| Compound | System | Functional | Remark | Atom-projected weight of O at the conduction band edge E_C [%] | Energy of the minority-spin conduction band edge relative to the majority-spin edge [eV] |
|---|---|---|---|---|---|
| 4H-SiC (space group P6₃mc) with 1.56% of the Si atoms replaced by O (7.6×10²⁰ cm⁻³) | q = 0 dopants repeated periodically, hexagonal site bonded to 4 C, r2SCAN lattice constants of the undoped host, Cₛ site symmetry, spin-orbit omitted | LAK on r²SCAN geometries | not checked against measurements; another form is close in energy, and other methods may prefer it | 0.5 | 0.013 |